compound  space group  system  method  result
Cs4RaNp3O12  Amm2  -  r2SCAN+rVV10  largest atom-resolved magnetic moment 0.95 Bohr magnetons; saturation magnetization 0.00 T; energetic preference for ferromagnetism over the lowest-lying alternative ordering -13 meV per magnetic atom
Nb₂MgN₄  Cc  compare: mixture  LDA against the same mixture  energy above the competing phase assemblage in the local-density approximation 18 meV per atom